DFT results

With r2SCAN, we obtain for Ir2Si3 (P63/mmc) a formation enthalpy of -0.57 eV per atom.
Calculations on MgHf3B8 (P6/mmm) with r2SCAN yield a formation enthalpy of -0.84 eV per atom.
Calculations on SiO2 (C2/c) with PBEsol yield a formation enthalpy of -2.82 eV per atom. Measurements on SiO2 (phase not stated) find a formation enthalpy of -217.7 kcal/mol, or -3.147 eV/atom (298 K, crystalline).
Calculations on CeOCl2 (P63/mmc) with HSE06+D3 yield a formation enthalpy of -2.66 eV per atom.
Calculations on lanthanum dioxycarbonate (Cmcm) with r2SCAN yield a formation enthalpy of -3.03 eV per atom.
With r2SCAN, we obtain for ReTcB4 (Pmmn) a formation enthalpy of -0.47 eV per atom.
Calculations on Nb6MoB8C3 (P-3m1) with r2SCAN yield a formation enthalpy of -0.63 eV per atom.
Calculations on BeAl2SnP4 (I-4) with r2SCAN yield a formation enthalpy of -0.51 eV per atom.
With r2SCAN+U, we obtain for CuMgPt2O6 (Cmmm) a formation enthalpy of -1.24 eV per atom.
Calculations on MnIrSn (F-43m) with r2SCAN yield a formation enthalpy of -0.33 eV per atom.
With r2SCAN+rVV10, we obtain for Sr11O8 (R-3m) a formation enthalpy of -2.49 eV per atom.
Calculations on Sr3SnTe4 (Pm-3m) with r2SCAN+rVV10 yield a formation enthalpy of -1.58 eV per atom.